Q: What does PET-OMat-S (machine-learned potential) give for the (110) surface of C in Fd-3m (7.5 Å film, hydrogen-capped)?
A: The surface formation energy with respect to the bulk and H2 molecules is -0.991 J m⁻².

Q: What does DFT (LDA) give for a (100)-oriented ordered Sn0.5Ge0.5 surface in No. 51 (8.6 Å thick hydrogen-passivated film) (remark: doubtful: it includes the strain energy of another functional's geometry)?
A: The surface formation energy with respect to the bulk and H2 molecules is 0.312 J m⁻².

Task: estimate the PET-OMAD-S (machine-learned potential) result for a (10-10)-oriented 4H-carborundum surface in No. 186 (10.7 Å thick hydrogen-passivated film).
Answer: surface formation energy with respect to the bulk and H2 molecules -0.029 J m⁻²

Task: estimate the DFT-PBEsol result for a (11-20)-oriented Si3Ge2Sn surface in No. 156 (4.0 Å thick hydrogen-passivated film).
Answer: surface formation energy with respect to the bulk and H2 molecules 0.209 J m⁻²

Q: What does DFT-PBEsol give for the (0001) surface of hexagonal diamond Sn in P63/mmc (3.8 Å film, hydrogen-capped)?
A: The surface formation energy with respect to the bulk and H2 molecules is 0.336 J m⁻².

Task: estimate the SCAN result for a (100)-oriented Ge2Si surface in No. 119 (8.0 Å thick hydrogen-passivated film) (remark: doubtful: it includes the strain energy of another functional's geometry).
Answer: surface formation energy with respect to the bulk and H2 molecules 0.276 J m⁻²

Q: What does DFT-PBE give for a (10-10)-oriented wurtzite Si0.5Ge0.5 surface (10.2 Å thick hydrogen-passivated film) (remark: doubtful: it includes the strain energy of another functional's geometry)?
A: The surface formation energy with respect to the bulk and H2 molecules is 0.226 J m⁻².

Q: What does DFT (LDA) give for a (010)-oriented ordered Si0.75Ge0.25 surface in No. 44 (6.4 Å thick hydrogen-passivated film) (remark: doubtful: it includes the strain energy of another functional's geometry)?
A: The surface formation energy with respect to the bulk and H2 molecules is 0.089 J m⁻².

Task: estimate the DFT (LDA) result for the (111) surface of diamond cubic Si in Fd-3m (9.5 Å film, hydrogen-capped).
Answer: surface formation energy with respect to the bulk and H2 molecules 0.115 J m⁻²

Q: What does vdW-DF-C09 give for a (0001)-oriented 4H-germanium surface (6.6 Å thick hydrogen-passivated film) (remark: doubtful: it includes the strain energy of another functional's geometry)?
A: The surface formation energy with respect to the bulk and H2 molecules is 0.325 J m⁻².

Q: What does r2SCAN+rVV10 give for a (100)-oriented Si5C surface in No. 119 (7.1 Å thick hydrogen-passivated film)?
A: The surface formation energy with respect to the bulk and H2 molecules is -0.238 J m⁻².

Q: What does DFT (LDA) give for the (010) surface of SnSi2Ge3 in Imm2 (12.0 Å film, hydrogen-capped)?
A: The surface formation energy with respect to the bulk and H2 molecules is 0.201 J m⁻².

Task: estimate the rSCAN result for a (010)-oriented ordered Sn0.25Si0.75 surface in No. 42 (4.8 Å thick hydrogen-passivated film) (remark: doubtful: it includes the strain energy of another functional's geometry).
Answer: surface formation energy with respect to the bulk and H2 molecules 0.270 J m⁻²

Task: estimate the DFT-r2SCAN result for a (11-20)-oriented Si3GeSn2 surface in No. 156 (4.1 Å thick hydrogen-passivated film).
Answer: surface formation energy with respect to the bulk and H2 molecules 0.101 J m⁻²

Task: estimate the revPBE+D3(BJ) result for a (100)-oriented ordered Si0.5Sn0.5 surface in No. 44 (6.3 Å thick hydrogen-passivated film) (remark: doubtful: it includes the strain energy of another functional's geometry).
Answer: surface formation energy with respect to the bulk and H2 molecules 0.478 J m⁻²

Task: estimate the PBEsol+D3(BJ) result for a (010)-oriented Sn2SiGe3 surface in No. 8 (4.2 Å thick hydrogen-passivated film) (remark: doubtful: it includes the strain energy of another functional's geometry).
Answer: surface formation energy with respect to the bulk and H2 molecules 0.519 J m⁻²